{"formula": "CsLaMgI6", "sg": "P312", "xc": "r2SCAN+rVV10", "volume [Å³ per atom]": 49.4}
{"formula": "C16H16BrNO", "sg": "P2_1, monoclinic", "xc": "r2SCAN+rVV10", "electrons per atom (filled shells, C 2p)": 2.8, "band centre from the valence band top (filled shells, C 2p) [eV]": -4.63, "electrons per atom (filled shells, H 1s)": 0.7, "band centre from the valence band top (filled shells, H 1s) [eV]": -5.46, "electrons per atom (filled shells, O 2p)": 4.7, "band centre from the valence band top (filled shells, O 2p) [eV]": -3.30}
{"formula": "Ba-Ni-Cu compound BaNi3Cu2", "sg": "P6/mmm, hexagonal", "xc": "r²SCAN", "plasma frequency [eV]": 2.95, "rms Fermi velocity [×10⁵ m/s]": 2.46, "resistivity times mean free path [×10⁻¹⁶ Ω m²]": 18.8, "lowest plasma frequency [eV]": 2.57, "highest plasma frequency [eV]": 3.58, "resistivity times mean free path along best axis [×10⁻¹⁶ Ω m²]": 14.3}
{"formula": "YbHg3", "sg": "P63/mmc", "xc": "r²SCAN", "interband ε2 (0.5 eV)": 127, "interband ε2 (0.75 eV)": 79, "interband ε2 (1 eV)": 40, "interband ε2 (1.25 eV)": 23, "interband ε2 (1.5 eV)": 15, "interband ε2 (2 eV)": 17}